Computed values

Crystal; Symmetry; Case; Theory; Calculated band gap E_g [eV]
PdPtHf4; P4/mmm; -2.4% uniaxial strain along [001]; HSE06 hybrid DFT; 0.00